Computed values

| crystal | method | energy relative to the starting structure [eV] |
|---|---|---|
| Si: silicon with 1 F and 2 Si added, structure 3f3d3e | PBEsol | -0.36 |